DFT results

At the PBE level, Al (aluminium) [Fm-3m, cubic] shows a DOS within ~0.2 eV of E_F of 0.391 states/eV per atom, an average electron speed at the Fermi level of 14.99 10⁵ m/s, a modulus of rigidity (Hill average) of 33.40 GPa, a Hill-averaged Young's modulus of 87.95 GPa, an elastic stiffness c11 of 117.1 GPa and an elastic stiffness c12 of 61.45 GPa. Experimentally, Al (Fm-3m) has a shear modulus of 26 GPa (typical value), a Young's modulus of 70 GPa (fcc), a C11 of 107 GPa (single crystal, 300 K) and a C12 of 61 GPa (fcc, single crystal, 298 K).
According to rSCAN, La2Bi [I4/mmm, tetragonal] has a DOS within ~0.2 eV of E_F of 1.235 states/eV per atom.